Computed values

AgIn4Mg5(110) (P4/mmm, no. 123), film thickness 4.6 Å | LDA (remark: doubtful: it includes the strain energy of another functional's geometry) | surface energy γ 0.84 J m⁻²